Simulation summary

Crystal & Case & Functional & E_sol(Mn_Nb) [eV] & Solution energy of Mn on the Nb site at saturation [eV] & Mn_Nb defect relaxation volume ΔV_rel [Å^3] & E_b(Mn_Nb–vacancy) [eV] \\
\hline
C40 niobium disilicide & dilute Mn solute & r2SCAN & 0.18 & 0.89 & -5.3 & 0.43 \\